When cubic MnSi2 (manganese disilicide) in Fm-3m, #225 is calculated with PBEsol, the compression modulus is 140 GPa.
When ScZrSi2Sb2 in P4mm is calculated with PET-MAD-S 1.6 (machine-learned potential), the compression modulus is 90 GPa.
When CsCdTlCl6 in P312 is calculated with MACE-MPA-0 (machine-learned potential), the compression modulus is 8 GPa.
When monoclinic Pb4P2IBr in P2/m, #10 is calculated with PBEsol+SOC, the compression modulus is 43 GPa.
We ran MACE-MPA-0 (machine-learned potential) on monoclinic CdScGaSe2Te2 in C2, #5 and found that its compression modulus is 23 GPa.
When tetragonal intermetallic TiNb2Mo5 in I4/mmm, #139 is calculated with PBEsol, the compression modulus is 235 GPa.
We ran PET-OMAD-S (machine-learned potential) on monoclinic Ag2HgHfSTe3 in Cm, #8 and found that its compression modulus is 42 GPa.
When triclinic Cu2CdGeSeS3 in P1, #1 is calculated with PET-OMat-S (machine-learned potential), the compression modulus is 64 GPa.
When hexagonal hafnium zirconium vanadium nitride HfZrVN3 in P-6m2, #187 is calculated with PET-MAD-S 1.6 (machine-learned potential), the compression modulus is 267 GPa.
When tetragonal intermetallic Pt4Pd6LiAg in I4/mmm, #139 is calculated with MACE-MPA-0 (machine-learned potential), the compression modulus is 151 GPa.
When Cd5ZnTe2S2Se2 in Cm is calculated with Stillinger-Weber (force field), the compression modulus is 55 GPa.
We ran MACE-MPA-0 (machine-learned potential) on rhombohedral calcium palladium selenide Ca2PdSe in R-3m, #166 and found that its compression modulus is 43 GPa.
When trigonal intermetallic NiAuPb2 in P-3m1, #164 is calculated with PET-OMat-S (machine-learned potential), the compression modulus is 67 GPa.
We ran PET-MAD-S 1.6+D3(BJ) (machine-learned potential) on monoclinic MgZnCd2STe3 in Pm, #6 and found that its compression modulus is 45 GPa.
When Ru4ZrGe3 in Im-3m is calculated with PET-OMat-S (machine-learned potential), the compression modulus is 198 GPa.
When cubic BaSrTiNbO6 in F-43m, #216 is calculated with MACE-MPA-0 (machine-learned potential), the compression modulus is 162 GPa.